Simulation summary

HgBeSi₂As₄ (I4̄) / r2SCAN meta-GGA (remark: doubtful) / effective mass of electrons: 0.28 m_e
PtTi₃S₈ (R3̄m) / AK13 / effective mass of electrons: 0.57 m_e
C2H10N2O5 (P21212), +2.4% biaxial strain in the (100) plane / rVV10 / effective mass of electrons: 1.77 m_e
InGaS2 (P3m1), on the lattice of InGaSe2 / PBEsol+D3(BJ) / effective mass of electrons: 0.20 m_e
VNbLi₂Se₄ (P6̄m2) / r2SCAN meta-GGA (remark: doubtful: the gap is so narrow that the bands may be inverted) / effective mass of electrons: 0.96 m_e
GdCuF6 (R-3m), on the lattice of LaCuF6 / MS-PBEl (remark: doubtful) / effective mass of electrons: 1.15 m_e
GaInRb₂As₂O (Cm), pressure: 2 GPa / GLLB-SC / effective mass of electrons: 0.31 m_e
C₆H₃I₃ (P2₁2₁2₁), pressure: 6 GPa / rev-vdW-DF2 / effective mass of electrons: 1.04 m_e